* W(CH3)Br* fragmentation step giving WBr* + CH3* on an W(110) slab: RPBE//rev-vdW-DF2 (remark: this method puts whole depositions too far uphill) reaction energy (each species adsorbed separately) 0.01 eV
* zinc blende AlN doped with 16.7% La on the cation sites, fully relaxed, single Al40La8N48 SQS: GGA-PBEsol (remark: not checked against measurements) lattice constant a 4.560 Å